Simulation summary

PET-OMat-S (machine-learned potential) run on orthorhombic La₂CuAl (Pmm2, No. 25) finished: heat of formation = -0.24 eV/atom
LDA run on AlIn2Se2P2 (C2/m) finished: heat of formation = -0.22 eV/atom
r²SCAN run on orthorhombic Ti₂W₂CN (Imm2, No. 44) finished: heat of formation = -0.60 eV/atom
PET-OMAD-S (machine-learned potential) run on orthorhombic CaAuCu (Imm2, No. 44) finished: heat of formation = -0.45 eV/atom
HSE06 run on tetragonal Ta₄ON (I-4m2, No. 119) (remark: doubtful: it includes the strain energy of another functional's geometry) finished: heat of formation = -1.07 eV/atom
PBEsol run on Al4PSb3 (Amm2) finished: heat of formation = -0.18 eV/atom
r2SCAN-L run on orthorhombic YRhPt (Imma, No. 74) (remark: doubtful: it includes the strain energy of another functional's geometry) finished: heat of formation = -0.92 eV/atom
PBEsol run on monoclinic BeMn₃Te₄ (Cm, No. 8) finished: heat of formation = -0.02 eV/atom
PBEsol run on hexagonal ordered In₀.₅Al₀.₅Ag₃ (P-6m2, No. 187) finished: heat of formation = -0.07 eV/atom
RPA@r2SCAN run on orthorhombic Na₃VS₂Se₂ (Fmm2, No. 42) finished: heat of formation = -1.15 eV/atom
AM05 run on rhombohedral TaIrNiAl (R3m, No. 160) (remark: doubtful: it includes the strain energy of another functional's geometry) finished: heat of formation = -0.57 eV/atom
LDA run on tetragonal LaYV₂O₈ (I-4, No. 82) finished: heat of formation = -3.29 eV/atom
PET-OMat-S (machine-learned potential) run on orthorhombic SrCaPd₂Zn (Imm2, No. 44) finished: heat of formation = -0.64 eV/atom
LDA run on orthorhombic CdSnPAs (I2₁2₁2₁, No. 24) finished: heat of formation = -0.07 eV/atom
SG4 run on tetragonal RuCu₄ (I4/mmm, No. 139) finished: heat of formation = 0.15 eV/atom
r2SCAN+D3(BJ) run on CsLiZnTe2 (I-4m2) finished: heat of formation = -1.05 eV/atom
r²SCAN run on AlAgCu4 (F-43m) finished: heat of formation = 0.00 eV/atom
MACE-MPA-0+D3(BJ) (machine-learned potential) run on orthorhombic Sc₄S₄TeSe (Imm2, No. 44) finished: heat of formation = -1.46 eV/atom
PET-MAD-S 1.6 (machine-learned potential) run on tetragonal BaZn₃Si (I4mm, No. 107) finished: heat of formation = -0.30 eV/atom
MACE-MPA-0 (machine-learned potential) run on rhombohedral TlNbO₃ (thallium niobate) (R3m, No. 160) finished: heat of formation = -2.14 eV/atom
vdW-DF-cx run on tetragonal Ca₂IrCdC (P4/mmm, No. 123) finished: heat of formation = -0.35 eV/atom
HSE06 run on tetragonal Mg₉InGa₂ (P4/mmm, No. 123) (remark: doubtful: it includes the strain energy of another functional's geometry) finished: heat of formation = -0.08 eV/atom
RPA@PBEsol run on cubic Mn₃Pt (Pm-3m, No. 221) (remark: doubtful: it includes the strain energy of another functional's geometry) finished: heat of formation = -0.08 eV/atom
AM05 run on TiV2MoSe6 (R3) (remark: doubtful: it includes the strain energy of another functional's geometry) finished: heat of formation = -0.65 eV/atom
HSE06 run on La2AuSi3 (P-6m2) (remark: doubtful: it includes the strain energy of another functional's geometry) finished: heat of formation = -0.82 eV/atom
r²SCAN run on monoclinic Sc₃HfTa₂P₆ (C2/m, No. 12) finished: heat of formation = -1.31 eV/atom
r²SCAN run on HfV3Ga2C2 (P3m1) finished: heat of formation = -0.62 eV/atom
BEEF-vdW run on Cu4Mg2SiGeS8 (Pm) (remark: doubtful: it includes the strain energy of another functional's geometry) finished: heat of formation = -0.71 eV/atom
PBEsol run on TaAuPtNi (I-4m2) finished: heat of formation = -0.35 eV/atom
optPBE-vdW run on monoclinic K₂PdO₃ (C2/m, No. 12) finished: heat of formation = -1.12 eV/atom
PET-OMat-S (machine-learned potential) run on rhombohedral In₅PAsSb₃ (R3m, No. 160) finished: heat of formation = -0.12 eV/atom
rSCAN run on Ti2Tl (I4/mmm) finished: heat of formation = -0.03 eV/atom